1. pyrite-type OsS2 (Pa-3): DFT-r2SCAN net magnetic moment μ 0.00 μB/atom
2. Mg1 Pt2 Y1 (P6_3/mmc): DFT-r2SCAN net magnetic moment μ 0.00 μB/atom
3. K3Ag4O8 (Cmmm): DFT-r2SCAN net magnetic moment μ 0.07 μB/atom
4. Y3CoAl3Si2 (P-62m): DFT-PBE net magnetic moment μ 0.00 μB/atom
5. Be7 Br10 Se2 (C222): DFT-PBE net magnetic moment μ 0.00 μB/atom
6. Mg2 O6 Ti1 Zr1 (R3): r2SCANh net magnetic moment μ 0.00 μB/atom
7. O2 Ti1 (Im-3m): r2SCAN+U net magnetic moment μ 0.00 μB/atom
8. Cd2 O4 Si1 (I-42d): DFT-PBE net magnetic moment μ 0.00 μB/atom
9. N4 Ti3 (Pm-3m): DFT-r2SCAN net magnetic moment μ 0.11 μB/atom
10. Fe2GeO5 (I41/amd): DFT-r2SCAN net magnetic moment μ 0.00 μB/atom
11. In5 Rb1 S8 (C2/m): r2SCAN+rVV10 net magnetic moment μ 0.00 μB/atom
12. S3 Se2 Te1 W3 (Cm): r2SCAN+rVV10 net magnetic moment μ 0.00 μB/atom